PBE predicts that a substitutional Zr impurity at the Hf site in HfOs (R3̄m) (1-in-16 doping, with +2% equibiaxial strain parallel to (111)) has an a-axis length of 4.695 Å, a c-axis lattice parameter of 5.557 Å, a mean dopant-site bond length (CN = 8) of 2.850 Å and a change in average atomic volume of 0.085 %.
PBEsol predicts that Nb substituting for Ta (site 2 of 4) in TiTa2AlC2 (P3m1) (25% Nb) has an a-axis length of 3.086 Å, a c-axis lattice parameter of 18.71 Å, a mean dopant-site bond length (CN = 3) of 2.140 Å and a change in average atomic volume of 0.164 %.
PBEsol predicts that RuCoSi2 (P21) has an a-axis length of 4.561 Å, a length of lattice vector b of 4.560 Å, a c-axis lattice parameter of 4.567 Å, a density of 7.559 g/cm³, an avg. NN distance rNN of 2.324 Å and a β (conventional cell) of 90.20 °.
PBEsol gives In substituting for Ge in alpha-GeTe (R3m) (under -1.5% of biaxial strain in the (0001) plane, 1 in 16) an a-axis length of 4.100 Å, a c-axis lattice parameter of 10.69 Å, a mean dopant-site bond length (CN = 6) of 3.024 Å and a change in average atomic volume of 0.579 %.
PBE+D3(BJ) gives a substitutional P impurity at the Se site (site 2 of 3) in Mo₃ReS₅Se₃ (Pm) (site fraction 1/6) an a-axis length of 5.477 Å, a length of lattice vector b of 3.167 Å, a c-axis lattice parameter of 12.27 Å, a mean dopant-site bond length (CN = 3) of 2.427 Å and a change in average atomic volume of -1.004 %.
PBE+D3(BJ) predicts that Pb substituting for Ga in GaS (R-3m) (1 in 14) has an a-axis length of 3.665 Å and a mean dopant-site bond length (CN = 4) of 2.719 Å.
r²SCAN gives P substituting for Si (site 2 of 4) in TiSi4C5 (R3m) (1 in 16) an a-axis length of 3.104 Å, a c-axis lattice parameter of 38.90 Å, a mean dopant-site bond length (CN = 4) of 1.842 Å and a change in average atomic volume of -0.395 %.
LDA gives Cu₂Al₅ (P1̄) an a-axis length of 2.733 Å, a length of lattice vector b of 6.013 Å, a c-axis lattice parameter of 6.505 Å, a density of 4.337 g/cm³, an avg. NN distance rNN of 2.538 Å and a smallest interatomic separation of 2.522 Å.
PBE gives a (100) thin film of ScAg₂ (≈7-Å-thick layer) an a-axis length of 3.568 Å, a length of lattice vector b of 8.969 Å, an avg. NN distance rNN of 2.850 Å and a vertical distance between the top and bottom atoms of 5.285 Å.
PBE gives Zn substituting for Ag in chalcopyrite AgGaSe2 (I-42d) (1 in 8) an a-axis length of 6.014 Å, a c-axis lattice parameter of 11.41 Å, a mean dopant-site bond length (CN = 4) of 2.552 Å and a change in average atomic volume of 0.337 %.
r²SCAN predicts that ordered InP₀.₂As₀.₈ (Cm) has an a-axis length of 7.431 Å, a length of lattice vector b of 4.291 Å and a c-axis lattice parameter of 17.69 Å.
PBE predicts that a substitutional Ca impurity at the Y site in La₃Y (P6₃/mmc) (site fraction 1/6) has an a-axis length of 7.540 Å, a c-axis lattice parameter of 6.001 Å, a mean dopant-site bond length (CN = 12) of 3.794 Å and a change in average atomic volume of 0.835 %.
r²SCAN gives GeSb₂Se₂Te₂ (R3̄m) an a-axis length of 4.153 Å, a c-axis lattice parameter of 38.35 Å, a density of 6.340 g/cm³, an avg. NN distance rNN of 2.906 Å and a smallest interatomic separation of 2.813 Å.
PBE predicts that NiZnInSb (P3m1) has an a-axis length of 4.242 Å, a c-axis lattice parameter of 5.082 Å, a density of 7.560 g/cm³, an avg. NN distance rNN of 2.601 Å and a smallest interatomic separation of 2.536 Å.
r²SCAN gives ordered In₀.₃₇₅Ga₀.₆₂₅As (Cm) an a-axis length of 13.66 Å, a length of lattice vector b of 4.121 Å, a c-axis lattice parameter of 14.32 Å, a density of 5.402 g/cm³, an avg. NN distance rNN of 2.486 Å and a β (conventional cell) of 99.90 °.
LDA predicts that Ge₃C (P3m1) has an a-axis length of 3.554 Å and a c-axis lattice parameter of 6.072 Å.
PBEsol predicts that titanium monosilicide (Cmmm) has an a-axis length of 3.615 Å, a length of lattice vector b of 4.126 Å, a c-axis lattice parameter of 3.785 Å, a density of 4.468 g/cm³, an avg. NN distance rNN of 2.617 Å and a smallest interatomic separation of 2.617 Å. Experimentally, TiSi (orthorhombic, Pnma) has a density of 4.34 g/cm³ (printed as specific gravity).
PBEsol predicts that a substitutional Zr impurity at the Nb site in TiNbSi₄ (F222) (site fraction 1/6) has an a-axis length of 4.814 Å, a length of lattice vector b of 8.278 Å, a c-axis lattice parameter of 8.600 Å, a mean dopant-site bond length (CN = 10) of 2.723 Å and a change in average atomic volume of 1.057 %.
PBE gives a substitutional Li impurity at the Zn site (site 1 of 2) in α-zinc orthovanadate (site fraction 1/6) an a-axis length of 6.136 Å, a length of lattice vector b of 11.73 Å, a c-axis lattice parameter of 8.325 Å, a mean dopant-site bond length (CN = 6) of 2.181 Å and a change in average atomic volume of -0.664 %.
PBEsol gives CsGaTe₂ (C2/c) an a-axis length of 11.83 Å, a length of lattice vector b of 11.83 Å and a c-axis lattice parameter of 17.85 Å.
PBE predicts that ordered Al₀.₇₅Ga₀.₂₅As (P4̄3m) has an a-axis length of 5.737 Å, a density of 3.961 g/cm³, an avg. NN distance rNN of 2.482 Å and an average distance from Al to its 4 nearest neighbors of 2.481 Å.
PBEsol gives a substitutional Si impurity at the As site (next to 4 Nb and 2 Ta) in TaNb₅As₃P₃ (Cm) (16.7% Si doping) an a-axis length of 11.88 Å, a length of lattice vector b of 3.384 Å, a c-axis lattice parameter of 10.13 Å, a mean dopant-site bond length (CN = 6) of 2.586 Å and a change in average atomic volume of -0.337 %.
PBE+D3(BJ) gives N substituting for S in WMoO2S2 (P-6m2) (1 in 8) an a-axis length of 2.962 Å, a c-axis lattice parameter of 11.21 Å, a mean dopant-site bond length (CN = 3) of 1.971 Å and a change in average atomic volume of -0.943 %.
PBE predicts that a (0001) thin film of indium oxide (≈10-Å-thick layer) has an a-axis length of 5.564 Å, an avg. NN distance rNN of 2.097 Å and a vertical distance between the top and bottom atoms of 7.564 Å.
PBEsol gives a substitutional F impurity at the O site (2-fold site) in gold(III) oxide (Fdd2) (site fraction 1/18) an a-axis length of 10.47 Å, a length of lattice vector b of 12.85 Å, a c-axis lattice parameter of 3.945 Å, a mean dopant-site bond length (CN = 2) of 2.108 Å and a change in average atomic volume of 0.805 %.
PBEsol gives a substitutional Fe impurity at the vanadium site (6-fold site) in V₂SbTeS (P2₁/m) (25% Fe doping) an a-axis length of 6.403 Å, a length of lattice vector b of 3.343 Å, a c-axis lattice parameter of 9.288 Å, a mean dopant-site bond length (CN = 6) of 2.513 Å and a change in average atomic volume of 1.742 %.
r²SCAN gives a substitutional Ti impurity at the Sc site (site 2 of 2) in YScAlN₃ (P1) (site fraction 1/4) an a-axis length of 3.155 Å, a length of lattice vector b of 5.511 Å, a c-axis lattice parameter of 8.366 Å, a mean dopant-site bond length (CN = 6) of 2.195 Å and a change in average atomic volume of -1.608 %.
LDA gives a substitutional Pd dopant (site 1 of 2) in 4H-silver (site fraction 1/36) an a-axis length of 2.835 Å, a c-axis lattice parameter of 9.195 Å, a mean dopant-site bond length (CN = 12) of 2.816 Å and a change in average atomic volume of -0.455 %.
LDA predicts that a substitutional vanadium impurity at the Ti site in PZT 50/50 (P4mm) (site fraction 1/4) has an a-axis length of 3.964 Å, a c-axis lattice parameter of 8.259 Å, a mean dopant-site bond length (CN = 6) of 1.951 Å and a change in average atomic volume of -0.533 %.
r2SCAN+D3(BJ) gives moncheite (platinum ditelluride) an a-axis length of 4.042 Å and a c-axis lattice parameter of 5.258 Å. When PtTe2 (P-3m1) is measured, a = 4.01, c = 5.2 Å (CdI2 type (C6)).
PBEsol gives a substitutional Cd impurity at the Al site in layered α-lithium aluminate (14.3% cadmium-substituted, +1% equibiaxial strain in (0001) ∥ cubic {111}) an a-axis length of 2.831 Å, a c-axis lattice parameter of 14.40 Å, a mean dopant-site bond length (CN = 6) of 2.143 Å and a change in average atomic volume of 1.719 %.
PBEsol gives TiNbO4 (I-4m2) an a-axis length of 3.902 Å, a c-axis lattice parameter of 9.568 Å, a density of 4.668 g/cm³, an avg. NN distance rNN of 1.988 Å and a smallest interatomic separation of 1.987 Å.